{"compound": "Y₆Te₂S", "space_group": "No. 14", "system": "(100)-oriented surface", "method": "r²SCAN", "work function [eV]": 2.81}
{"compound": "Tb₂Rh₆Si", "space_group": "No. 225", "system": "(331)-oriented surface", "method": "r²SCAN", "work function [eV]": 4.05}
{"compound": "Y₅BeS₄", "space_group": "No. 87", "system": "(310)-oriented surface", "method": "r²SCAN", "work function [eV]": 2.87}
{"compound": "RuAuBe2", "space_group": "Fm-3m", "system": "(110) surface", "method": "r²SCAN+rVV10", "work function [eV]": 5.05}
{"compound": "ScHfRh₂", "space_group": "No. 139", "system": "(101)-oriented surface", "method": "r²SCAN", "work function [eV]": 3.31}
{"compound": "Li₂RhGa", "space_group": "No. 216", "system": "(110)-oriented surface", "method": "r²SCAN", "work function [eV]": 3.64}
{"compound": "Nb₄NiGe", "space_group": "No. 97", "system": "(332)-oriented surface, spin-restricted", "method": "r²SCAN", "work function [eV]": 4.16}
{"compound": "TbNi₂Ir₃", "space_group": "No. 191", "system": "(213̄1)-oriented surface, spin-restricted", "method": "r²SCAN", "work function [eV]": 4.54}
{"compound": "Cr₂SiB₂", "space_group": "No. 65", "system": "(111)-oriented surface, spin-restricted", "method": "r²SCAN", "work function [eV]": 4.78}
{"compound": "Hf₃CoGe₃", "space_group": "No. 12", "system": "(101̄)-oriented surface, spin-restricted", "method": "r²SCAN", "work function [eV]": 3.79}
{"compound": "CaCu6Ge2", "space_group": "P4/mmm", "system": "(113) surface", "method": "r²SCAN", "work function [eV]": 4.19}
{"compound": "Sc6CAs2", "space_group": "P21/c", "system": "(10-2) surface", "method": "r²SCAN", "work function [eV]": 3.32}